Relaxed structures from a DFT study of Ta at the Σ9 (111)/(-1-15)[1-10] asymmetric tilt grain boundary in fcc Cu

They can include metastable forms and reference structures, such as a clean host or a free molecule. Learned potentials proposed many of the starting structures, and made any amorphous part.

A slab (Cu215Ta), relaxed in r2SCAN with the first 36 atoms held:
216
Lattice="7.5851 0 0 0 13.1378 0 0 0 36.36" pbc="T T F"
Cu 0.634 2.524 16.839
Cu 3.162 2.524 16.839
Cu 5.69 2.524 16.839
Cu 1.898 9.424 17.022
Cu 4.426 9.424 17.022
Cu 6.955 9.424 17.022
Cu 0.634 4.901 17.358
Cu 3.162 4.901 17.358
Cu 5.69 4.901 17.358
Cu 0.634 11.555 17.568
Cu 3.162 11.555 17.568
Cu 5.69 11.555 17.568
Cu 1.898 0.599 17.704
Cu 4.426 0.599 17.704
Cu 6.955 0.599 17.704
Cu 0.634 7.413 17.713
Cu 3.162 7.413 17.713
Cu 5.69 7.413 17.713
Cu 1.898 3.541 19.184
Cu 4.426 3.541 19.184
Cu 6.955 3.541 19.184
Cu 0.634 10.026 19.457
Cu 3.162 10.026 19.457
Cu 5.69 10.026 19.457
Cu 0.634 1.389 19.61
Cu 3.162 1.389 19.61
Cu 5.69 1.389 19.61
Cu 0.634 5.734 19.612
Cu 3.162 5.734 19.612
Cu 5.69 5.734 19.612
Cu 1.898 12.249 19.642
Cu 4.426 12.249 19.642
Cu 6.955 12.249 19.642
Cu 1.898 7.91 19.709
Cu 4.426 7.91 19.709
Cu 6.955 7.91 19.709
Cu 1.923 11.863 6.449
Cu 6.966 11.863 6.448
Cu 0.653 5.779 6.489
Cu 3.191 5.795 6.479
Cu 5.699 5.795 6.48
Cu 4.445 11.912 6.455
Cu 1.917 7.965 6.784
Cu 4.444 7.983 6.792
Cu 6.969 7.966 6.784
Cu 1.944 1.234 6.905
Cu 6.951 1.234 6.907
Cu 4.449 1.258 6.995
Cu 1.932 3.818 7.516
Cu 6.961 3.818 7.517
Cu 4.447 3.814 7.565
Cu 0.652 10.049 7.566
Cu 3.182 10.075 7.578
Cu 5.708 10.075 7.578
Cu 0.651 12.647 8.339
Cu 3.178 12.709 8.357
Cu 5.709 12.708 8.357
Cu 1.918 6.188 8.509
Cu 4.444 6.175 8.512
Cu 6.971 6.187 8.51
Ta 0.653 2.049 8.946
Cu 3.215 2.061 8.966
Cu 5.68 2.063 8.969
Cu 1.917 8.562 9.147
Cu 4.445 8.566 9.147
Cu 6.974 8.562 9.146
Cu 3.17 4.421 9.743
Cu 5.714 4.423 9.744
Cu 1.92 10.961 9.686
Cu 4.441 10.976 9.69
Cu 6.963 10.96 9.686
Cu 0.652 4.486 9.782
Cu 1.936 0.278 10.421
Cu 4.439 0.304 10.411
Cu 6.945 0.278 10.42
Cu 0.649 6.91 10.565
Cu 3.179 6.88 10.553
Cu 5.706 6.881 10.553
Cu 1.934 2.735 11.133
Cu 4.439 2.719 11.105
Cu 6.947 2.732 11.133
Cu 0.648 9.309 11.182
Cu 3.176 9.293 11.181
Cu 5.705 9.294 11.18
Cu 4.437 5.145 11.819
Cu 1.913 5.163 11.839
Cu 6.962 5.162 11.838
Cu 0.643 11.707 11.752
Cu 3.181 11.693 11.766
Cu 5.69 11.696 11.766
Cu 0.644 1.035 12.491
Cu 3.177 1.031 12.507
Cu 5.696 1.031 12.506
Cu 1.911 7.62 12.65
Cu 4.438 7.617 12.643
Cu 6.966 7.62 12.649
Cu 0.642 3.46 13.188
Cu 3.181 3.46 13.201
Cu 5.688 3.458 13.199
Cu 1.905 10.01 13.232
Cu 4.433 9.998 13.242
Cu 6.961 10.011 13.232
Cu 1.901 12.434 13.773
Cu 4.431 12.435 13.778
Cu 6.962 12.434 13.773
Cu 0.641 5.862 13.878
Cu 3.172 5.859 13.872
Cu 5.695 5.858 13.871
Cu 1.903 1.809 14.586
Cu 4.434 1.812 14.599
Cu 6.963 1.809 14.586
Cu 0.64 8.385 14.806
Cu 3.167 8.38 14.806
Cu 5.7 8.381 14.807
Cu 1.901 4.14 15.293
Cu 4.431 4.145 15.309
Cu 6.958 4.14 15.293
Cu 0.633 10.785 15.259
Cu 3.161 10.784 15.259
Cu 5.689 10.785 15.258
Cu 0.638 0.061 15.726
Cu 3.165 0.059 15.727
Cu 5.696 0.058 15.727
Cu 1.9 6.534 15.864
Cu 4.429 6.536 15.861
Cu 6.958 6.533 15.865
Cu 0.64 2.891 21.512
Cu 3.168 2.892 21.51
Cu 5.696 2.892 21.51
Cu 1.904 0.659 21.645
Cu 4.432 0.658 21.645
Cu 6.96 0.659 21.645
Cu 1.903 5.021 21.62
Cu 4.431 5.022 21.619
Cu 6.96 5.021 21.62
Cu 1.904 9.426 21.642
Cu 4.433 9.426 21.642
Cu 6.961 9.426 21.642
Cu 0.639 7.206 21.716
Cu 3.167 7.206 21.715
Cu 5.695 7.206 21.715
Cu 0.639 11.579 21.662
Cu 3.168 11.579 21.662
Cu 5.697 11.579 21.662
Cu 1.913 2.144 23.637
Cu 4.441 2.144 23.636
Cu 6.969 2.144 23.637
Cu 0.647 4.31 23.671
Cu 3.175 4.31 23.67
Cu 5.704 4.31 23.67
Cu 1.911 6.489 23.738
Cu 4.439 6.488 23.738
Cu 6.967 6.489 23.738
Cu 0.648 8.694 23.723
Cu 3.176 8.694 23.721
Cu 5.705 8.694 23.721
Cu 1.911 10.879 23.722
Cu 4.44 10.879 23.721
Cu 6.968 10.879 23.722
Cu 0.647 13.073 23.698
Cu 3.176 13.073 23.697
Cu 5.704 13.073 23.697
Cu 0.648 1.407 25.726
Cu 3.176 1.406 25.726
Cu 5.704 1.406 25.726
Cu 1.912 3.588 25.738
Cu 4.44 3.588 25.736
Cu 6.968 3.588 25.738
Cu 0.648 5.767 25.78
Cu 3.176 5.766 25.781
Cu 5.704 5.767 25.781
Cu 1.913 7.962 25.785
Cu 4.441 7.961 25.784
Cu 6.968 7.962 25.785
Cu 0.647 10.154 25.784
Cu 3.175 10.154 25.782
Cu 5.704 10.154 25.782
Cu 1.911 12.348 25.767
Cu 4.44 12.348 25.767
Cu 6.968 12.348 25.767
Cu 1.921 0.682 27.8
Cu 4.45 0.681 27.8
Cu 6.979 0.682 27.8
Cu 0.656 2.866 27.798
Cu 3.185 2.866 27.798
Cu 5.713 2.866 27.797
Cu 1.92 5.048 27.827
Cu 4.449 5.047 27.827
Cu 6.978 5.048 27.827
Cu 0.657 7.239 27.839
Cu 3.186 7.238 27.84
Cu 5.714 7.238 27.84
Cu 1.921 9.43 27.839
Cu 4.449 9.43 27.838
Cu 6.977 9.43 27.839
Cu 0.657 11.624 27.826
Cu 3.185 11.623 27.826
Cu 5.713 11.623 27.826
Cu 1.925 2.138 29.845
Cu 4.454 2.138 29.844
Cu 6.982 2.138 29.844
Cu 3.19 13.091 29.85
Cu 5.719 13.091 29.85
Cu 0.66 4.321 29.862
Cu 3.189 4.321 29.862
Cu 5.717 4.321 29.862
Cu 1.925 6.51 29.878
Cu 4.454 6.51 29.878
Cu 6.982 6.51 29.878
Cu 0.661 8.703 29.881
Cu 3.189 8.703 29.88
Cu 5.718 8.703 29.881
Cu 1.925 10.898 29.871
Cu 4.454 10.898 29.87
Cu 6.982 10.898 29.871
Cu 0.662 13.091 29.851

A slab (Cu215Ta), relaxed in r2SCAN with the first 36 atoms held:
216
Lattice="7.5851 0 0 0 13.1378 0 0 0 36.36" pbc="T T F"
Cu 0.634 2.524 16.839
Cu 3.162 2.524 16.839
Cu 5.69 2.524 16.839
Cu 1.898 9.424 17.022
Cu 4.426 9.424 17.022
Cu 6.955 9.424 17.022
Cu 0.634 4.901 17.358
Cu 3.162 4.901 17.358
Cu 5.69 4.901 17.358
Cu 0.634 11.555 17.568
Cu 3.162 11.555 17.568
Cu 5.69 11.555 17.568
Cu 1.898 0.599 17.704
Cu 4.426 0.599 17.704
Cu 6.955 0.599 17.704
Cu 0.634 7.413 17.713
Cu 3.162 7.413 17.713
Cu 5.69 7.413 17.713
Cu 1.898 3.541 19.184
Cu 4.426 3.541 19.184
Cu 6.955 3.541 19.184
Cu 0.634 10.026 19.457
Cu 3.162 10.026 19.457
Cu 5.69 10.026 19.457
Cu 0.634 1.389 19.61
Cu 3.162 1.389 19.61
Cu 5.69 1.389 19.61
Cu 0.634 5.734 19.612
Cu 3.162 5.734 19.612
Cu 5.69 5.734 19.612
Cu 1.898 12.249 19.642
Cu 4.426 12.249 19.642
Cu 6.955 12.249 19.642
Cu 1.898 7.91 19.709
Cu 4.426 7.91 19.709
Cu 6.955 7.91 19.709
Cu 0.624 5.688 6.318
Cu 3.199 5.673 6.315
Cu 5.704 5.713 6.501
Cu 1.912 11.889 6.472
Cu 4.446 11.897 6.482
Cu 6.961 11.895 6.482
Cu 1.893 8.077 6.605
Cu 4.39 7.898 6.808
Cu 6.979 7.903 6.805
Cu 1.915 1.226 7.024
Cu 4.449 1.252 7.029
Cu 6.967 1.251 7.03
Cu 1.91 3.744 7.548
Cu 4.439 3.764 7.582
Cu 6.969 3.761 7.58
Cu 5.702 10.027 7.554
Cu 0.636 10.083 7.574
Cu 3.184 10.081 7.572
Ta 1.921 6.263 8.352
Cu 0.643 12.707 8.38
Cu 3.18 12.707 8.379
Cu 5.705 12.697 8.389
Cu 4.477 6.119 8.523
Cu 6.947 6.118 8.52
Cu 0.65 2.043 8.998
Cu 3.175 2.044 8.999
Cu 5.705 2.048 8.999
Cu 4.441 8.541 9.14
Cu 6.977 8.54 9.14
Cu 1.917 8.656 9.154
Cu 1.91 11.023 9.706
Cu 4.437 10.958 9.682
Cu 6.967 10.957 9.683
Cu 0.649 4.409 9.759
Cu 3.177 4.41 9.761
Cu 5.706 4.39 9.784
Cu 1.911 0.322 10.426
Cu 4.44 0.302 10.422
Cu 6.967 0.303 10.421
Cu 0.641 6.901 10.573
Cu 3.191 6.904 10.574
Cu 5.708 6.879 10.567
Cu 1.911 2.719 11.109
Cu 4.441 2.698 11.118
Cu 6.965 2.698 11.118
Cu 0.643 9.309 11.188
Cu 3.179 9.312 11.19
Cu 5.704 9.293 11.176
Cu 4.436 5.145 11.829
Cu 6.968 5.146 11.829
Cu 1.91 5.158 11.823
Cu 0.639 11.71 11.757
Cu 3.173 11.712 11.759
Cu 5.698 11.705 11.751
Cu 0.644 1.032 12.506
Cu 3.17 1.032 12.506
Cu 5.699 1.021 12.516
Cu 1.91 7.628 12.658
Cu 4.446 7.626 12.668
Cu 6.96 7.625 12.665
Cu 0.645 3.453 13.18
Cu 3.17 3.452 13.18
Cu 5.7 3.451 13.181
Cu 1.904 10.016 13.238
Cu 4.435 10.011 13.236
Cu 6.958 10.01 13.236
Cu 1.901 12.438 13.776
Cu 4.428 12.431 13.778
Cu 6.961 12.43 13.777
Cu 0.641 5.856 13.869
Cu 3.169 5.856 13.869
Cu 5.698 5.853 13.867
Cu 1.904 1.813 14.596
Cu 4.432 1.811 14.593
Cu 6.961 1.81 14.592
Cu 0.64 8.384 14.81
Cu 3.169 8.384 14.809
Cu 5.698 8.389 14.83
Cu 1.902 4.142 15.291
Cu 4.431 4.14 15.293
Cu 6.957 4.139 15.292
Cu 0.634 10.785 15.262
Cu 3.159 10.786 15.261
Cu 5.689 10.788 15.258
Cu 0.638 0.06 15.728
Cu 3.165 0.06 15.728
Cu 5.694 0.059 15.728
Cu 1.901 6.533 15.862
Cu 4.43 6.531 15.86
Cu 6.957 6.53 15.861
Cu 0.64 2.892 21.51
Cu 3.168 2.892 21.511
Cu 5.697 2.892 21.51
Cu 1.904 0.659 21.645
Cu 4.432 0.658 21.645
Cu 6.96 0.658 21.645
Cu 1.903 5.022 21.62
Cu 4.432 5.021 21.62
Cu 6.96 5.021 21.62
Cu 1.904 9.426 21.642
Cu 4.433 9.425 21.643
Cu 6.961 9.425 21.643
Cu 0.639 7.206 21.716
Cu 3.167 7.206 21.716
Cu 5.695 7.206 21.714
Cu 0.639 11.579 21.662
Cu 3.167 11.579 21.663
Cu 5.696 11.579 21.662
Cu 1.912 2.144 23.637
Cu 4.441 2.144 23.637
Cu 6.969 2.144 23.637
Cu 0.647 4.31 23.67
Cu 3.175 4.31 23.671
Cu 5.704 4.31 23.671
Cu 1.91 6.489 23.739
Cu 4.439 6.489 23.737
Cu 6.967 6.489 23.737
Cu 0.648 8.694 23.722
Cu 3.176 8.694 23.723
Cu 5.704 8.693 23.722
Cu 1.911 10.878 23.722
Cu 4.439 10.878 23.721
Cu 6.968 10.879 23.722
Cu 0.647 13.073 23.698
Cu 3.175 13.073 23.698
Cu 5.704 13.073 23.698
Cu 0.648 1.406 25.727
Cu 3.176 1.406 25.726
Cu 5.705 1.406 25.727
Cu 1.911 3.588 25.738
Cu 4.44 3.588 25.738
Cu 6.968 3.588 25.738
Cu 0.647 5.766 25.781
Cu 3.176 5.766 25.781
Cu 5.704 5.767 25.781
Cu 1.911 7.961 25.786
Cu 4.44 7.961 25.785
Cu 6.968 7.961 25.785
Cu 0.647 10.154 25.783
Cu 3.176 10.154 25.783
Cu 5.704 10.153 25.782
Cu 1.911 12.348 25.767
Cu 4.439 12.348 25.767
Cu 6.968 12.348 25.767
Cu 1.921 0.681 27.8
Cu 4.45 0.681 27.8
Cu 6.978 0.681 27.8
Cu 0.656 2.865 27.799
Cu 3.185 2.865 27.799
Cu 5.713 2.866 27.798
Cu 1.921 5.048 27.827
Cu 4.449 5.048 27.828
Cu 6.977 5.048 27.828
Cu 0.657 7.238 27.84
Cu 3.186 7.238 27.84
Cu 5.714 7.239 27.84
Cu 1.92 9.43 27.839
Cu 4.449 9.43 27.84
Cu 6.977 9.43 27.84
Cu 0.657 11.623 27.827
Cu 3.185 11.623 27.826
Cu 5.713 11.623 27.826
Cu 1.925 2.138 29.845
Cu 4.454 2.138 29.845
Cu 6.982 2.138 29.845
Cu 0.66 4.321 29.862
Cu 3.189 4.321 29.862
Cu 5.717 4.321 29.863
Cu 1.925 6.51 29.879
Cu 4.454 6.51 29.879
Cu 6.982 6.51 29.879
Cu 0.661 8.703 29.881
Cu 3.189 8.703 29.881
Cu 5.717 8.703 29.882
Cu 1.925 10.898 29.872
Cu 4.453 10.898 29.871
Cu 6.982 10.898 29.872
Cu 0.661 13.091 29.851
Cu 3.19 13.091 29.851
Cu 5.718 13.091 29.85

A slab (Cu215Ta), relaxed in r2SCAN with the first 36 atoms held:
216
Lattice="7.5851 0 0 0 13.1378 0 0 0 36.36" pbc="T T F"
Cu 0.634 2.524 16.839
Cu 3.162 2.524 16.839
Cu 5.69 2.524 16.839
Cu 1.898 9.424 17.022
Cu 4.426 9.424 17.022
Cu 6.955 9.424 17.022
Cu 0.634 4.901 17.358
Cu 3.162 4.901 17.358
Cu 5.69 4.901 17.358
Cu 0.634 11.555 17.568
Cu 3.162 11.555 17.568
Cu 5.69 11.555 17.568
Cu 1.898 0.599 17.704
Cu 4.426 0.599 17.704
Cu 6.955 0.599 17.704
Cu 0.634 7.413 17.713
Cu 3.162 7.413 17.713
Cu 5.69 7.413 17.713
Cu 1.898 3.541 19.184
Cu 4.426 3.541 19.184
Cu 6.955 3.541 19.184
Cu 0.634 10.026 19.457
Cu 3.162 10.026 19.457
Cu 5.69 10.026 19.457
Cu 0.634 1.389 19.61
Cu 3.162 1.389 19.61
Cu 5.69 1.389 19.61
Cu 0.634 5.734 19.612
Cu 3.162 5.734 19.612
Cu 5.69 5.734 19.612
Cu 1.898 12.249 19.642
Cu 4.426 12.249 19.642
Cu 6.955 12.249 19.642
Cu 1.898 7.91 19.709
Cu 4.426 7.91 19.709
Cu 6.955 7.91 19.709
Cu 0.651 5.728 6.537
Cu 3.179 5.728 6.537
Cu 5.708 5.728 6.536
Cu 1.917 11.898 6.501
Cu 4.445 11.898 6.501
Cu 6.973 11.898 6.501
Cu 1.913 7.931 6.806
Cu 4.441 7.931 6.805
Cu 6.97 7.931 6.806
Cu 1.919 1.252 7.048
Cu 4.447 1.252 7.047
Cu 6.975 1.252 7.047
Cu 1.914 3.771 7.613
Cu 4.442 3.771 7.613
Cu 6.971 3.771 7.613
Cu 0.653 10.05 7.574
Cu 3.182 10.05 7.574
Cu 5.71 10.05 7.574
Cu 0.652 12.704 8.397
Cu 3.181 12.704 8.398
Cu 5.708 12.704 8.398
Cu 1.916 6.164 8.546
Cu 4.444 6.164 8.546
Cu 6.972 6.164 8.546
Cu 0.651 2.051 9.014
Cu 3.18 2.051 9.014
Cu 5.708 2.051 9.014
Cu 1.918 8.555 9.154
Cu 4.446 8.556 9.154
Cu 6.974 8.555 9.154
Cu 1.913 10.964 9.688
Cu 4.442 10.964 9.689
Cu 6.97 10.964 9.688
Cu 0.648 4.418 9.777
Cu 3.177 4.418 9.777
Cu 5.705 4.418 9.777
Cu 1.913 0.306 10.43
Cu 4.441 0.306 10.431
Cu 6.969 0.306 10.43
Cu 0.649 6.886 10.575
Cu 3.178 6.886 10.575
Cu 5.706 6.887 10.575
Cu 1.91 2.713 11.117
Cu 4.438 2.713 11.117
Cu 6.966 2.713 11.117
Cu 0.647 9.298 11.184
Cu 3.175 9.298 11.184
Cu 5.704 9.298 11.184
Cu 1.908 5.148 11.834
Cu 4.436 5.148 11.835
Cu 6.964 5.148 11.834
Cu 0.642 11.706 11.753
Cu 3.171 11.706 11.754
Cu 5.699 11.706 11.754
Cu 0.642 1.031 12.51
Cu 3.17 1.031 12.511
Cu 5.699 1.032 12.511
Cu 1.908 7.622 12.657
Cu 4.437 7.622 12.658
Cu 6.965 7.622 12.657
Cu 0.641 3.452 13.185
Cu 3.169 3.452 13.186
Cu 5.697 3.452 13.186
Cu 1.904 10.011 13.233
Cu 4.432 10.012 13.233
Cu 6.961 10.011 13.234
Cu 1.901 12.432 13.775
Cu 4.43 12.433 13.775
Cu 6.959 12.432 13.775
Cu 0.639 5.856 13.872
Cu 3.167 5.856 13.872
Cu 5.696 5.856 13.872
Cu 1.903 1.812 14.595
Cu 4.432 1.812 14.595
Cu 6.961 1.812 14.596
Cu 0.64 8.385 14.808
Cu 3.168 8.386 14.809
Cu 5.697 8.386 14.81
Cu 1.901 4.141 15.294
Cu 4.429 4.142 15.294
Cu 6.958 4.141 15.294
Cu 0.632 10.785 15.26
Cu 3.161 10.786 15.259
Cu 5.689 10.786 15.259
Cu 0.637 0.058 15.727
Cu 3.166 0.059 15.726
Cu 5.694 0.059 15.726
Cu 1.9 6.534 15.862
Cu 4.429 6.535 15.861
Cu 6.957 6.534 15.862
Cu 0.638 2.891 21.509
Cu 3.167 2.892 21.512
Cu 5.696 2.892 21.512
Cu 1.903 0.66 21.646
Cu 4.43 0.659 21.644
Cu 6.96 0.66 21.646
Cu 1.902 5.023 21.622
Cu 4.431 5.021 21.621
Cu 6.959 5.023 21.622
Cu 1.903 9.425 21.64
Cu 4.432 9.426 21.642
Cu 6.96 9.425 21.64
Cu 0.638 7.206 21.717
Cu 3.167 7.205 21.716
Cu 5.695 7.205 21.716
Cu 0.639 11.58 21.664
Cu 3.165 11.579 21.659
Cu 5.698 11.579 21.66
Cu 1.913 2.145 23.64
Cu 4.441 2.146 23.639
Cu 6.97 2.145 23.639
Cu 0.648 4.306 23.667
Cu 3.176 4.312 23.672
Cu 5.705 4.312 23.672
Cu 1.912 6.489 23.74
Cu 4.44 6.489 23.742
Cu 6.967 6.488 23.741
Cu 0.648 8.695 23.722
Cu 3.178 8.695 23.721
Cu 5.704 8.696 23.721
Cu 1.913 10.881 23.721
Cu 4.441 10.887 23.709
Cu 6.97 10.88 23.721
Cu 0.648 13.076 23.7
Cu 3.176 13.075 23.698
Cu 5.705 13.076 23.697
Cu 0.648 1.408 25.732
Cu 3.175 1.408 25.73
Cu 5.705 1.41 25.73
Cu 1.913 3.589 25.74
Cu 4.44 3.595 25.74
Cu 6.968 3.589 25.739
Cu 0.648 5.763 25.774
Cu 3.177 5.771 25.792
Cu 5.703 5.771 25.792
Cu 1.916 7.962 25.778
Cu 4.441 7.965 25.792
Cu 6.964 7.962 25.779
Cu 0.648 10.157 25.776
Cu 3.182 10.162 25.77
Cu 5.7 10.162 25.771
Cu 1.912 12.349 25.77
Cu 6.969 12.35 25.771
Cu 4.441 12.354 25.764
Cu 1.917 0.677 27.805
Cu 4.448 0.684 27.805
Cu 6.978 0.678 27.804
Cu 0.654 2.865 27.802
Cu 3.183 2.868 27.8
Cu 5.712 2.868 27.8
Cu 1.919 5.044 27.829
Cu 6.977 5.044 27.829
Cu 4.447 5.058 27.842
Cu 0.657 7.237 27.835
Cu 1.926 9.434 27.835
Cu 4.448 9.441 27.835
Cu 6.971 9.434 27.837
Cu 0.655 11.619 27.835
Cu 3.187 11.63 27.826
Cu 5.707 11.629 27.826
Cu 3.187 7.245 27.858
Cu 5.712 7.246 27.858
Cu 1.923 2.141 29.847
Cu 6.981 2.141 29.847
Cu 4.451 2.142 29.854
Cu 0.659 4.314 29.874
Cu 3.197 4.3 29.873
Cu 5.707 4.299 29.872
Cu 1.947 6.467 29.917
Cu 4.453 6.503 29.919
Cu 6.957 6.466 29.919
Cu 3.216 8.706 29.927
Cu 5.685 8.706 29.93
Cu 1.949 10.946 29.909
Cu 4.452 10.912 29.892
Cu 6.954 10.947 29.91
Cu 0.659 13.101 29.865
Cu 3.198 13.117 29.858
Cu 5.707 13.119 29.859
Ta 0.658 8.706 29.987
